According to MACE-MPA-0+D3(BJ) (machine-learned potential), Cd2ZnHgSe2Te2 (space group Cm) has a polycrystalline shear wave velocity of 1.412 km/s and a θ_D^el of 151.6 K.

According to HSE06, Ti3Cu2Ga (space group P4/mmm) has a density of states N(E) averaged over approximately E_F ± 0.4 eV of 0.745 states/eV per atom.

At the HSE06 level, a (101)-oriented surface of La4RhPd (space group P4/mcc) (9.5 Å slab) shows an electron work function of 2.72 eV.

According to r²SCAN, a freestanding sheet of HfTeSe4 has a VBM depth below vacuum of 5.83 eV.

At the HSE06 level, LaMnF5 (space group C2/c) (remark: not the ground state) shows a lattice parameter a of 9.516 Å, a b-axis lattice constant of 6.988 Å and a unit-cell edge length c of 8.060 Å.

At the GGA-PBEsol level, Fr6Ga8Sn (space group Cm) (well-separated dopants) shows an energy change ΔE on forming the pair from isolated defects of -0.034 eV.

According to LDA, Al substituting for Sn (Al_Sn) in TaSn2S4Se2 (space group P-3m1) (1/8 substitution) (remark: doubtful: it includes the strain energy of another functional's geometry) has a ΔE_sub of -1.38 eV.

According to HISS, a (100)-oriented surface of MnZn2N3 (space group Cmc21) (9.4 Å slab) (remark: not the ground state) has a total magnetic moment per atom of 0.33 Bohr magnetons per atom.

At the EAM (force field) level, FePd2Cu (space group I4/mmm) (remark: without LO-TO splitting) shows a highest phonon wavenumber at q = 0 (without LO–TO splitting) of 242 1/cm.

At the PBEsol+DMFT level, a (001)-oriented surface of WCr (space group Imma) (4.3 Å slab) shows a max. long-lived d moment (PM state) of 0.339 Bohr magnetons, a maximum equal-time d-shell moment of 1.984 Bohr magnetons and a quasi-particle mass in units of the bare band mass of 1.237.

According to GGA-PBEsol, a (010)-oriented surface of SrSnS2 (space group P21/m) (10.4 Å slab) has a ⟨d_NN⟩ of 2.718 Å, a film thickness measured between the outermost atomic centers of 8.164 Å and a smallest interatomic separation of 2.453 Å.

According to r²SCAN, neutral F in an interstitial position (F_i) in Cs3KAu2P2 (space group Pm) (simulation box of 32 atoms) has a net μ_spin per cell of 0.984 Bohr magnetons and a largest atomic spin magnetic moment of 0.226 Bohr magnetons.